Computed values

| formula | space group | case | functional | energy in BEEF-vdW above the lower structure in its try's report [meV per atom] |
|---|---|---|---|---|
| MgS | F-43m | compare: structure | BEEF-vdW against the same structure relaxed again | -9 |